Calculated properties

formula, case, method, remark, result
reaction CHCHCHCCHO* + O* → CHCHCHCCO* + OH* on the Cu(111) surface, -, r2SCAN+rVV10//rev-vdW-DF2, not checked against measurements, "reaction energy relative to isolated adsorbed species, without coadsorbate interactions -0.17 eV"
*SiF2 → *SiF + *F on CoSi2(111) (Si-terminated), -, r2SCAN+rVV10//rev-vdW-DF2, not checked against measurements, "reaction energy relative to isolated adsorbed species, without coadsorbate interactions 0.12 eV"
wurtzite ZnO(0001) with a bridging hydroxyl coverage of 5.6 OH/nm², "reaction O-H* + Sn(OMe)4 → O-Sn(OMe)3* + MeOH (first ligand exchange), 1.08 nm² cell", ωB97M-V//r2SCAN+rVV10, not checked against measurements; the polar slab has an unscreened field, "reaction energy after desorption of the gaseous product, relative to the separated reactants -1.92 eV; energy of reaction from isolated reactants to isolated products, at the best site identified -2.07 eV; ΔE_rxn from the separated reactants to the adsorbed products, prior to desorption -2.60 eV; desorption energy of the gaseous product 0.67 eV"
elementary step SiHSiH* → 2SiH* on the Ru(10-15) surface, -, rev-vdW-DF2, not checked against measurements; an adsorbate has partly split, "reaction energy relative to isolated adsorbed species, without coadsorbate interactions -0.17 eV"
Ta3N5 (amorphous), "reaction Ta-N + HF → Ta-F + H-N of one molecule with one Ta-N bond, at one 2.07 Å bond picked as typical, with the attacked Ta bonded to 5 N, and the leaving N to 3 Ta at angles of 103° and 121° to the bond", PBE0-D3(BJ) on r2SCAN+rVV10 geometries, the same calculation in r2SCAN+rVV10 missed its lab check on reaction energies; a learned potential made the glass; other bonds change too; the search is unsure in glasses with a metal; the molecule splits at another bond first; the attacked bond doesn't fully break, "energy of reaction from the separated gas molecule and glass, negative when energetically favored -0.49 eV"
wurtzite CoO(0001) with 5.7 bridging OH per nm² (a model of cobalt's native oxide), "reaction Hf(NEtMe)4 → Hf(NEtMe)3* + NEtMe* (with further changes of bonds; Hf(NEtMe)4 = tetrakis(ethylmethylamido)hafnium), 1.40 nm² cell", rev-vdW-DF2//r2SCAN+rVV10, not checked against measurements; other bonds change too; this method nearly closes the oxide's gap, "ΔEr for forming the adsorbed products from the non-interacting reactants, with the surface annealed -2.37 eV"
amorphous SiO2 with 4.1×10¹⁴ OH/cm², "reaction [C2H3O2]* + Ru(dmpd)2 → dmpd* + [C2H3O2]Ru(dmpd) (Ru(dmpd)2 = bis(2,4-dimethylpentadienyl)ruthenium) at a full inhibitor layer of acetic acid (bound by AcOH + OH* → C2H3O2* + H2O; 3.4 per nm²), less one molecule per cell,, 1.45 nm² cell", rev-vdW-DF2//r2SCAN+rVV10, not checked against measurements; one patch of a glass that a learned potential made; the slab has a lower form, overall energy change of reaction from isolated reactants to isolated products 1.59 eV
elementary step Co(CO)(NO)* → Co(CO)* + NO* on CoAl(110) with mixed Al/Co termination, -, optB88-vdW//rev-vdW-DF2, this method puts whole depositions too far uphill, "reaction energy relative to isolated adsorbed species, without coadsorbate interactions 0.40 eV"
H-passivated 4H-SiC(0001) with one H atom per top-layer Si, "reaction Si-H* + Hf(NMe2)4 → Si-Hf(NMe2)3* + HNMe2 (Hf(NMe2)4 = tetrakis(dimethylamido)hafnium), 0.98 nm² cell", rev-vdW-DF2//r2SCAN+rVV10, not checked against measurements; on the hexagonally stacked one of this polytype's two terraces, overall energy change of reaction from isolated reactants to isolated products 0.35 eV
reaction Ta(N(CH3)2)4N* + H* → Ta(N(CH3)2)3N* + HN(CH3)2* on N-terminated ε-TaN(10-11), -, RPBE//rev-vdW-DF2, this method puts whole depositions too far uphill, "reaction energy relative to isolated adsorbed species, without coadsorbate interactions -1.62 eV"
otherwise H-covered AlN(0001)-(2×2) N-adatom surface, "reaction Cl* + H* → HCl(g) (recombinative desorption) at an adatom and the nearest rest atom (N-H and Al-Cl), 1.00 nm² cell", RPBE//r2SCAN+rVV10, not checked against measurements, reaction energy to the separated products 4.20 eV
(110)-oriented molybdenum with a clean surface, "etch step CCl4(g) → CCl (on 3 Mo) + 3 Cl (each on 3 Mo) (CCl4 breaking its C-Cl bond), 1.12 nm² cell", rev-vdW-DF2//r2SCAN+rVV10, not checked against measurements, ΔE from the separated reactants to the product -8.84 eV
reaction MoO2Br2* + Si* → MoO2Br* + SiBr* on Si-terminated tetragonal MoSi2(112) precovered with 12.1 O per nm², 1.24 nm² cell, rev-vdW-DF2, "this method puts whole depositions too far uphill; the surface itself rearranges; the layer rearranges into a higher form than its reference, and a lower one may exist; it may split as it lands; the layer has a lower arrangement that the search missed; may include a further rebuilding of the surface", "reaction energy relative to isolated adsorbed species, without coadsorbate interactions -0.04 eV"
*SiHBr2 → *SiHBr + *Br on TaSi2(10-12) (Si-terminated), -, optB88-vdW//rev-vdW-DF2, not checked against measurements; the surface itself rearranges, "reaction energy relative to isolated adsorbed species, without coadsorbate interactions -0.72 eV"
elementary step CH2NH* + * → CHNH* + H* on Ni(111), -, r2SCAN+rVV10//rev-vdW-DF2, not checked against measurements, "reaction energy relative to isolated adsorbed species, without coadsorbate interactions -0.32 eV"
surface reaction H2* + F* → HF* + H* on the Al-terminated Al3Ti(110) surface, -, r2SCAN+rVV10//rev-vdW-DF2, not checked against measurements, "reaction energy relative to isolated adsorbed species, without coadsorbate interactions 1.17 eV"